DFT results

According to DFT-r2SCAN, SrRh₂Ga (R3̄m, #166) has a mean Bader basin volume (Sr) of 17.3 Å³, a mean Bader basin volume (Rh) of 20.9 Å³ and a mean Bader basin volume (Ga) of 14.3 Å³.